DFT results

crystal  case  theory  remark  result
α-cristobalite SiO2(101) with 4.9 single silanols per nm²  O atom (in C9H17HfN2O3; bonded to O and C; accepting an H bond from O) of the adsorbed product of the step O-Hf(C5H5)(NMe2)2* + O3 → O-Hf(NMe2)2(C5H5O3)* (earlier: HfCp(NMe2)3 binds at O-H and loses NMe2 as HNMe2), coverage 0.61 per nm²  HSE06 ΔSCF on r²SCAN+rVV10 geometries  its lab check passed, but had no case like this; the product may have lower forms; less sure, as electrons probably drifted into a level that the hole pulls down  O 1s core-electron binding energy (CEBE) from the adsorbate-free substrate's vacuum level on a scale anchored to one measured line 539.32 eV; O 1s CLS relative to the substrate component 1.37 eV
hydroxylated monoclinic HfO2(-111), with 2.3 terminal OH and 2.3 bridging OH per nm²  surface O atom (bonded to 3 Hf, and to Hf of the adsorbate; 1.1 Å below the adsorbate-free surface's top heavy atom) beside the adsorbed product of the step O-HfBr3* + H2O → O-HfBr2(OH)* + HBr (earlier: HfBr4 binds at O-H and loses Br as HBr), coverage 0.76 per nm²  r²SCAN ΔSCF on r²SCAN+rVV10 geometries  its lab check passed, but had no case like this; the product may have lower forms  O 1s core-electron binding energy (CEBE) from the adsorbate-free substrate's vacuum level on a scale anchored to one measured line 535.50 eV; O 1s CLS relative to the substrate component 0.29 eV; ΔBE_initial(O 1s) vs. substrate peak 0.26 eV; final-state contribution to the O 1s core-level shift relative to the substrate peak 0.03 eV